First-principles data

a-ZrO₂, reaction Zr-O + NH3 → Zr-NH2 + H-O of one molecule with one Zr-O bond, at one 2.02 Å bond picked for a low transition state, with the attacked Zr bonded to 6 O, and the leaving O to 3 Zr at angles of 130° and 132° to the bond; r²SCAN on r²SCAN+rVV10 geometries (remark: not checked against measurements; a learned potential made the glass; other bonds change too; the search is unsure in glasses with a metal); insertion energy of the intact molecule from the gas phase to a site beside the bond in the empty glass: 0.12 eV